First-principles data

1. amorphous multicomponent oxide with In, Ga and Zn cations in a mole ratio of 2:1:3, Ga atom (bonded to 4 O; 3.95 Å from the defect) at an O vacancy holding one H (charge -1; as H on metal; the missing O was bonded to 1 In and 3 Zn; nearest metals Zn at 2.0 Å, Zn at 2.2 Å, In at 2.2 Å, Zn at 2.4 Å and Zn at 3.2 Å): DFT-r2SCAN (remark: not checked against measurements; a learned potential made the glass; it may ionize in a larger cell; metals trap two of the electrons, and in HSE06 such forms are almost never as stable as charge +1; without the cell's charged background, about 0.2 eV higher per unit of positive charge; with the core hole its sign may differ) initial-state Ga 1s binding-energy shift (relative to its element's mean in the defect-free film) 0.32 eV, initial-state Ga 1s binding-energy shift (relative to the same atom without the defect) 0.20 eV
2. O vacancy with added H near the amorphous HfO2/amorphous SiO2 interface, 2.0 Å deep in a-HfO2, measured from interface 1: DFT-r2SCAN (remark: one site in one model; not checked against measurements) binding energy (positive if bound) relative to a free H atom (charge 0 before and after) 2.53 eV
3. Ti60W15N25 with an amorphous structure, amorphized by a melt-quench cycle: r²SCAN on PBEsol geometries (remark: a learned potential made the glass) density of states at the Fermi level 0.71 states/(eV atom)
4. Se-doped AlAs (F-43m, 6.25% of As sites substituted, 1.4×10²¹ cm⁻³), neutral dopants arranged periodically, fixed undoped r2SCAN cell, without spin-orbit interaction: DFT-r2SCAN (remark: the same calculation in HSE06 missed its lab check) computed change in the band gap on doping (between the host-like band edges) 0.047 eV
5. bare Ge(100), with buckled dimers (p(2×2)), Cl atom (in Cl3Zr; bonded to Zr; one of 2 alike) of the adsorbed product of the step ZrCl4 → ZrCl3* + Cl*, coverage 0.78 per nm²: r²SCAN ΔSCF on r²SCAN+rVV10 geometries (remark: its lab check passed, but had no case like this; the product may have lower forms) core-level Cl 2p3/2 binding energy (from the vacuum level of the adsorbate-free surface, calibrated to one measured line) 203.10 eV
6. short-circuited TiN(111)/Al0.67Sc0.33N(0001)/TiN(111) capacitor with a wurtzite film and Ti-terminated electrodes, 8 cation planes thick, ordered alloy with zigzag chains of the rarer cation, rock-salt TiN strained to fit the film, abrupt single-domain model, with Pt in place of the metal of the electrode's first plane at its top interface, polarized away from the top interface, at the interface that the polarization points away from: r²SCAN+rVV10 (remark: not checked against measurements; the electrode is strained by up to 5.6%; an electrode reconstructed) distance from the film's outermost cations to the electrode's first plane 2.49 Å, buckling of the electrode's first plane 0.09 Å, Bader charge of the nearer half of the electrode 0.48 e/nm², mean Bader charge of the film's outermost N -1.85 e, greatest height of the film's N beyond its outermost cations 0.67 Å
7. α-quartz SiO2 in #154, nearest-neighbor Mg(Si)–Sn(Si) pair, lowest formation energy configuration for each q: HSEsol (remark: not checked against measurements) transition level above valence band (-1/-2) 3.25 eV, pressure coefficient of the transition level's height above the valence band (-1/-2) 66 meV/GPa, pressure coefficient of the transition level's depth below the conduction band (-1/-2) 38 meV/GPa
8. monoclinic ZrO2, As(O), O site surrounded by 3 Zr atoms averaging 2.09 Å away, m_tot(q = +3) = 0 μB, m_tot(q = +2) = 1 μB, q = +3 not in its ground-state configuration: DFT-HSE06 (remark: it has rearranged away from the named sites; one charge is never the lowest (negative U); the host also self-traps holes; such values missed their lab check) emission width at 0 K (hole capture at charge +2) 0.41 eV